[HISS] MoMn2B4 (Immm), (100)-oriented surface, film thickness 7.5 Å: density of states within about 0.2 eV of the Fermi level = 0.214 states/eV per atom, spin polarisation near the Fermi level = 3.26 %, largest spin moment on one atom = 3.461 μB
[HISS] MoAl2 (Cmcm), (001)-oriented surface, film thickness 5.5 Å: density of states within about 0.2 eV of the Fermi level = 0.587 states/eV per atom
[TM] La2C2O, slab model of the (010) surface, slab thickness of about 9 Å, surface indexed in the ordered cell: density of states within about 0.2 eV of the Fermi level = 0.267 states/eV per atom
[HSEsol] SrIrSi (P213), (001) surface, 12.9 Å film: density of states within about 0.2 eV of the Fermi level = 0.387 states/eV per atom
[r2SCAN+D3(BJ)] Sr3Pt4Ge2 (C2/m), (001) surface, 8.5 Å film: density of states within about 0.2 eV of the Fermi level = 0.486 states/eV per atom
[GGA-PBEsol] TiW2NbO8, slab model of the (010) surface, slab thickness of about 10 Å, surface indexed in the ordered cell: density of states within about 0.2 eV of the Fermi level = 0.583 states/eV per atom
[WC] LaRhGe (C2/m), (110)-oriented surface, film thickness 8.2 Å: density of states within about 0.2 eV of the Fermi level = 0.859 states/eV per atom
[HSE] Ca3Mg2Ga (Cmmm), (010) surface, 16.1 Å film: density of states within about 0.2 eV of the Fermi level = 0.520 states/eV per atom
[GGA-PBEsol] Mg4Au3In (R-3m): density of states within about 0.2 eV of the Fermi level = 0.279 states/eV per atom
[HSEsol] NbRuRhAl, slab model of the (110) surface, roughly 8 Å in thickness, outermost Al sites occupied by Ti: density of states within about 0.2 eV of the Fermi level = 0.599 states/eV per atom
[r2SCAN-L] B2 CaPd, (110)-oriented surface, film thickness 7.4 Å (remark: doubtful): density of states within about 0.2 eV of the Fermi level = 0.369 states/eV per atom
[N12] Zr2Al3 (Fdd2), (100) surface, 4.8 Å film: density of states within about 0.2 eV of the Fermi level = 0.952 states/eV per atom